Simulation summary

Cu-Be compound CuBe in Pm-3m, [110] tensile deformation with full transverse and shear relaxation / r²SCAN / interatomic distance of the most elongated Cu-Be neighbor pair at 0% strain in tension 2.314 Å / interatomic distance of the most elongated Cu-Be neighbor pair at 1% strain in tension 2.324 Å / interatomic distance of the most elongated Cu-Be neighbor pair at 2.5% strain in tension 2.339 Å / interatomic distance of the most elongated Cu-Be neighbor pair at 5% strain in tension 2.368 Å